crystal & space group & system & theory & computed E_gap [eV] \\
\hline
CuIrS2 & C2/m & (100) surface, 11.7 Å film & r2SCAN meta-GGA & 0.45 \\